Calculated properties

Crystal & Symmetry & System & Theory & Remark & Result \\
\hline
rocksalt lead(II) telluride & Fm3̄m & (001) in-plane biaxial strain of -2% & WC & - & strain-induced change in total energy 11.93 meV/atom; average in-plane stress (tensile positive) -3.038 GPa \\
ordered MoS₀.₅Se₁.₅ & - & sheet, uniaxial strain εxx = +0.8%, x ∥ shortest lattice vector & DFT (LDA) & - & strain-induced change in total energy 0.717 meV/atom; σ2D (uniaxial, tensile positive) 0.947 N/m \\
hexagonal mercuric sulfide & P6₃mc & sheared by +2.25% between the [112̄0] and [11̄00] axes & LAK & - & strain-induced change in total energy 0.452 meV/atom; shear stress τ 0.289 GPa \\
tetragonal ScSi₂TaO₈ & I4̄m2 & (110) in-plane biaxial strain of +1.5% & DFT-PBEsol & - & strain-induced change in total energy 4.992 meV/atom; average in-plane stress (tensile positive) 5.171 GPa \\
2H AlCu₃ martensite & - & (010) in-plane biaxial strain of -0.5% & EAM (force field) & - & strain-induced change in total energy 0.411 meV/atom; average in-plane stress (tensile positive) -1.045 GPa \\
orthorhombic ordered Cd₀.₇₅Zn₀.₂₅Te₀.₅Se₀.₅ & Cmm2 & (010) in-plane biaxial strain of -0.5% & PET-OMat-S (machine-learned potential) & - & strain-induced change in total energy 0.350 meV/atom; average in-plane stress (tensile positive) -0.361 GPa \\
orthorhombic ordered Zr₀.₂₅Ti₀.₇₅O₂ & C222 & (010) in-plane biaxial strain of +3% & rigid-ion Morse (force field) & - & strain-induced change in total energy 20.85 meV/atom; average in-plane stress (tensile positive) 8.928 GPa \\
Ti4VCN4 & R3m & +1.5% biaxial strain in the (0001) plane & GFN1-xTB (tight binding) & - & strain-induced change in total energy 6.147 meV/atom; average in-plane stress (tensile positive) 6.618 GPa \\
monoclinic PtZrS₄ & P2/m & sheared by +6.75% between the [010] and [001] axes & MACE-MPA-0+D3(BJ) (machine-learned potential) & - & strain-induced change in total energy 6.585 meV/atom; shear stress τ 1.537 GPa \\
CdZn5O6 & Cm & -4.5% biaxial strain in the (010) plane & DFT-PBE & doubtful & strain-induced change in total energy 25.18 meV/atom \\
fluorite-type barium fluoride & - & +0.8% axial strain in the [111] direction & DFT-PBE & - & strain-induced change in total energy 0.238 meV/atom; uniaxial stress σ (positive in tension) 0.488 GPa \\
PtNiO₄ & - & sheet, +2% in-plane biaxial strain & DFT-PBE & - & strain-induced change in total energy 10.44 meV/atom; avg. in-plane σ2D (tension > 0) 3.123 N/m \\
Ta2Nb3N5 & Cm & +2% biaxial strain in the (001) plane, other dimensions held & PET-MAD-S 1.6 (machine-learned potential) & - & strain-induced change in total energy 18.09 meV/atom; average in-plane stress (tensile positive) 12.97 GPa \\
chalcopyrite BeSiN2 & I-42d & +1.2% uniaxial strain along [001] & DFT-PBEsol & - & strain-induced change in total energy 1.099 meV/atom; uniaxial stress σ (positive in tension) 3.743 GPa \\
cubic lanthanum sesquicarbide & I4̄3d & -1.5% axial strain in the [111] direction & MACE-MPA-0 (machine-learned potential) & - & strain-induced change in total energy 1.252 meV/atom; uniaxial stress σ (positive in tension) -1.573 GPa \\
NiAs-type MnSe & P63/mmc & +1% uniaxial strain along [1-100] & PET-OMat-S (machine-learned potential) & - & strain-induced change in total energy 0.427 meV/atom; uniaxial stress σ (positive in tension) 0.696 GPa \\